DFT results

Crystal & Symmetry & Case & Theory & Result \\
\hline
W & Im-3m & ordered alloy with Li substituting for 1 of 16 W atoms, neutral W15Li supercell, space group Pm-3m, uniaxial tension along [100], transverse stresses relaxed & r²SCAN & stored elastic energy at 15% elongation 264.3 meV atom⁻¹; stored elastic energy at 17.5% elongation 326.3 meV atom⁻¹ \\
cubic NiAl & Pm-3m & pure shear stress on the (112) plane in the [11-1] direction & r²SCAN & elastic strain energy per atom at a shear strain of 1.4% 0.4 meV atom⁻¹; elastic strain energy per atom at a shear strain of 3.5% 2.6 meV atom⁻¹; elastic strain energy per atom at a shear strain of 7% 11.4 meV atom⁻¹; elastic strain energy per atom at a shear strain of 10.5% 27.0 meV atom⁻¹ \\